Computed values

Q: What does r2SCAN meta-GGA give for Mn3Fe3Sn2 (space group P-6m2, no. 187) (+3% biaxial strain in the (0001) plane, other dimensions held) (remark: doubtful: the cell may not be fully relaxed)?
A: The density of states within about 0.2 eV of the Fermi level is 0.712 states/eV per atom, the spin polarisation near the Fermi level is -39.44 % and the largest spin moment on one atom is 3.517 μB.